Simulation summary

When tellurium incorporated on the sulfur sublattice (site 5 of 8) in trigonal Cd3ZnS4 [P3m1] (1 in 24) is calculated with r2SCAN, the unit-cell parameter a is 4.084 Å, the lattice parameter c is 26.88 Å, the mean dopant-site bond length (CN = 4) is 2.644 Å and the relative change in volume per atom is 1.497 %. We ran r2SCAN on Cu substituting for Rh in Mg6Rh2Pt [P-3m1] (1 in 8) and found that its unit-cell parameter a is 4.522 Å, its lattice parameter c is 8.517 Å, its mean dopant-site bond length (CN = 14) is 2.984 Å and its relative change in volume per atom is 0.615 %.